Calculated properties

When (111)-oriented polar orthorhombic ZrO2 (space group Pca2_1) between short-circuited (0001)-oriented titanium electrodes (6 cation planes thick, hcp Ti strained to fit the film, single domain, polarization counted from cubic fluorite) is calculated with TASK on r2SCAN+rVV10 geometries (remark: the same calculation in HSE06 missed its lab check; the electrode is strained by up to 7.4%; an electrode reconstructed; an interface reacted), the electron barrier (interface that the polarization points away from) is 1.14 eV, the electron barrier (interface that the polarization points toward) is 1.25 eV, the hole barrier (interface that the polarization points away from) is 3.93 eV and the hole barrier (interface that the polarization points toward) is 3.83 eV.
We ran PBEsol with a finer k-mesh on r2SCAN+rVV10 geometries on (001)-oriented polar orthorhombic Hf0.5Zr0.5O2 (space group Pca2_1) between short-circuited (110)-oriented tungsten electrodes (thickness 8 cation layers, ordered alloy, bcc-W strained to the film's in-plane lattice, single domain, abrupt interfaces, cubic fluorite as the polarization reference, top interface enriched by 1/6 O per outermost cation, polarization pointing down) (remark: the same calculation in HSE06 missed its lab check) and found that its electron barrier (interface that the polarization points away from) is 1.36 eV, its electron barrier (interface that the polarization points toward) is 1.63 eV, its hole barrier (interface that the polarization points away from) is 2.69 eV and its hole barrier (interface that the polarization points toward) is 2.42 eV.